Calculated properties

According to DFT-r2SCAN, CaRu2Si2 (space group Fddd, orthorhombic) has a N(E_F) of 0.19 per eV per atom.
According to DFT-r2SCAN, MoPd3Cu2 (space group P4/mmm, tetragonal) (remark: metallic, and in good metals electrons carry most of the heat) has a B/G ratio of 2.57, a speed of sound (longitudinal) of 5.23 km s⁻¹, a shear sound velocity of 2.65 km s⁻¹, a Debye-averaged speed of sound of 2.97 km s⁻¹, a T_Debye of 368 K and an amorphous limit of the lattice thermal conductivity of 1.0 W/m-K.